- Pca2_1 Hf₀.₅Zr₀.₅O₂ (100) slab in vacuum (6 cation layers), polar axis along c, alternating Hf and Zr planes, 2 HCl adsorbed per 26 Å² surface cell on each side: r²SCAN+rVV10 (remark: not checked against measurements; the bare film is only metastable) [E(slab + n HCl) − E(bare slab) − n E(HCl)]/n -1.522 eV
- Pca2_1 HfO₂ (101) slab in vacuum (6 cation layers), polar axis [001], positive face: F⁻ added, negative face: O → F, 1 each per 36 Å²: HSE06 on r²SCAN+rVV10 geometries (remark: not checked against measurements; the bare film is only metastable) per-pair energy of placing charges on the bare film's surfaces by reaction with HF and elimination of H₂O (negative means energetically favourable) -4.243 eV, ionization energy shift with respect to the bare film (referenced to the bulk band edge, average of both faces) 0.84 eV
- a free-standing (101) film of 12 cation layers cut from polar orthorhombic (Pca21) ZrO2, polar axis c, 1×2 cell, with 1 × (O²⁻ added on the positive face and O²⁻ taken off on the negative face) per 74 Å² cell: one-shot HSE06 on r²SCAN+rVV10 orbitals and geometries (remark: not checked against measurements; rough, as the bare film leaves this phase) total-energy difference from the pristine slab per charge pair introduced at the surfaces (negative = stabilizing) 0.616 eV
- freestanding (110)-oriented film of rocksalt GaN (Fm-3m, 10 cation layers thick), 2 by 2 cell, each surface having taken up 5 H₂O for every 50 Å²: one-shot HSE06 on r²SCAN+rVV10 orbitals and geometries (remark: the same calculation in r2SCAN+rVV10 missed its lab check; the bare film is only metastable) [E(slab + n H₂O) − E(bare slab) − n E(H₂O)]/n -2.704 eV